{"formula": "gadolinium molybdenum oxide (Gd4Mo4O11)", "sg": "#55", "case": "(0 1 0) facet", "xc": "r2SCAN+U", "ΔE_ads(NH3) at a metal/metalloid cation site [eV]": -1.43}
{"formula": "MgCoAs2O7", "sg": "#1", "case": "(1 -1 1) facet, on: cation", "xc": "r2SCAN+U", "ΔE_ads(NH3) at a metal/metalloid cation site [eV]": -1.62}
{"formula": "GdVO3", "sg": "Pnma", "case": "(121) surface", "xc": "r2SCAN+U", "ΔE_ads(NH3) at a metal/metalloid cation site [eV]": -1.34}
{"formula": "rubidium yttrium oxide (RbY3O5)", "sg": "#62", "case": "(0 0 1) facet, on: cation", "xc": "r2SCAN", "remark": "with the NH3 split", "ΔE_ads(NH3) at a metal/metalloid cation site [eV]": -0.87}
{"formula": "magnesium manganese hafnium oxide (MgMnHf2O6)", "sg": "#146", "case": "(10-11) facet", "xc": "r2SCAN+U", "remark": "with the NH3 split", "ΔE_ads(NH3) at a metal/metalloid cation site [eV]": -1.64}
{"formula": "MgNiSi2O6", "sg": "#15", "case": "(1 1 0) facet", "xc": "r2SCAN+U", "ΔE_ads(NH3) at a metal/metalloid cation site [eV]": -1.23}
{"formula": "PbZr2TiO8", "sg": "P2", "case": "(11-1) surface", "xc": "r2SCAN", "ΔE_ads(NH3) at a metal/metalloid cation site [eV]": -1.49}
{"formula": "HfV2O6", "sg": "C2/m", "case": "(001) surface, on: cation, u: V 3", "xc": "r2SCAN+U with 3 eV on V", "ΔE_ads(NH3) at a metal/metalloid cation site [eV]": -0.92}
{"formula": "Y2Mn2O7", "sg": "Fd-3m", "case": "(211) surface", "xc": "r2SCAN", "remark": "with the NH3 split", "ΔE_ads(NH3) at a metal/metalloid cation site [eV]": -2.50}
{"formula": "ScCr(BO3)2", "sg": "R-3", "case": "(10-14) surface, on: cation", "xc": "r2SCAN+U", "ΔE_ads(NH3) at a metal/metalloid cation site [eV]": -1.68}
{"formula": "sodium vanadium oxide (NaV2O4)", "sg": "#59", "case": "(0 1 0) facet, on: cation", "xc": "r2SCAN+U", "ΔE_ads(NH3) at a metal/metalloid cation site [eV]": -0.82}
{"formula": "calcium oxide", "case": "(1 0 0) facet", "xc": "r2SCAN", "ΔE_ads(NH3) at a metal/metalloid cation site [eV]": -0.48}
{"formula": "magnesium chromate", "sg": "#63", "case": "(0 1 1) facet, on: cation, u: Cr 0", "xc": "r2SCAN+U with 0 eV on Cr", "ΔE_ads(NH3) at a metal/metalloid cation site [eV]": -1.15}
{"formula": "cobalt aluminum oxide (CoAl3O6)", "sg": "#146", "case": "(01-12) facet", "xc": "r2SCAN+U", "ΔE_ads(NH3) at a metal/metalloid cation site [eV]": -1.56}
{"formula": "Sr7Mn4O15", "sg": "P21/c", "case": "(100) surface", "xc": "r2SCAN+U", "remark": "with the NH3 split", "ΔE_ads(NH3) at a metal/metalloid cation site [eV]": -1.08}
{"formula": "perovskite MnVO3", "case": "(1 0 0) facet", "xc": "r2SCAN+U", "remark": "with the NH3 split", "ΔE_ads(NH3) at a metal/metalloid cation site [eV]": -1.10}
{"formula": "manganese titanate-II", "case": "(11-20) facet", "xc": "r2SCAN+U", "ΔE_ads(NH3) at a metal/metalloid cation site [eV]": -1.14}
{"formula": "hafnium zirconium oxide (HfZr3O8)", "sg": "#121", "case": "(0 0 1) facet", "xc": "r2SCAN", "ΔE_ads(NH3) at a metal/metalloid cation site [eV]": -1.06}
{"formula": "Ba3SrCa2W2O12", "sg": "#1", "case": "(0 0 1) facet", "xc": "r2SCAN", "remark": "with the NH3 split", "ΔE_ads(NH3) at a metal/metalloid cation site [eV]": -1.12}
{"formula": "double perovskite Sr2MnMoO6", "sg": "#14", "case": "(0 1 0) facet", "xc": "r2SCAN", "ΔE_ads(NH3) at a metal/metalloid cation site [eV]": -0.82}
{"formula": "Rb2MgWO2(PO4)2", "sg": "#1", "case": "(0 1 0) facet", "xc": "r2SCAN", "ΔE_ads(NH3) at a metal/metalloid cation site [eV]": -1.66}
{"formula": "barium nickel oxide (Ba3NiO4)", "sg": "#167", "case": "(0001) facet", "xc": "r2SCAN", "ΔE_ads(NH3) at a metal/metalloid cation site [eV]": -0.51}
{"formula": "GaSiO3", "sg": "#162", "case": "(10-11) facet", "xc": "r2SCAN", "ΔE_ads(NH3) at a metal/metalloid cation site [eV]": -1.60}
{"formula": "Y3CoO6", "sg": "Cmc21", "case": "(110) surface", "xc": "r2SCAN+U", "ΔE_ads(NH3) at a metal/metalloid cation site [eV]": -1.05}